{"compound": "SrPbBr2Cl2", "space_group": "No. 115", "method": "PBEsol", "effective mass of electrons [m_e]": 0.42}
{"compound": "BeIn2SiN4", "space_group": "I-42m", "method": "OFR2", "effective mass of electrons [m_e]": 0.19}
{"compound": "K3ScCl6 (potassium scandium chloride)", "space_group": "No. 148", "method": "HSE12", "remark": "doubtful", "effective mass of electrons [m_e]": 4.72}
{"compound": "Tl3ClBr2", "space_group": "No. 164", "method": "WC", "remark": "doubtful", "effective mass of electrons [m_e]": 0.34}
{"compound": "BeHg3S4", "space_group": "P-43m", "method": "PBEsol", "effective mass of electrons [m_e]": 0.08}
{"compound": "Ca4SeTe3", "space_group": "Cmmm", "method": "MN15-L", "remark": "doubtful", "effective mass of electrons [m_e]": 0.36}
{"compound": "Sc2S2Te", "space_group": "No. 164", "method": "LDA", "effective mass of electrons [m_e]": 0.79}
{"compound": "ScAlTe3 (scandium aluminum telluride)", "space_group": "No. 11", "method": "r2SCAN", "remark": "doubtful", "effective mass of electrons [m_e]": 0.42}
{"compound": "NaInS2 (sodium indium sulfide)", "space_group": "No. 160", "method": "PBEsol", "remark": "doubtful", "effective mass of electrons [m_e]": 0.53}
{"compound": "SrPH", "space_group": "R3m", "method": "PBEsol+D3", "effective mass of electrons [m_e]": 0.35}
{"compound": "PbCd4Te4Se", "space_group": "No. 44", "method": "PBEsol", "effective mass of electrons [m_e]": 0.35}
{"compound": "ScGaSe2O6F2", "space_group": "No. 6", "method": "r2SCAN+D3(BJ)-ATM", "effective mass of electrons [m_e]": 0.75}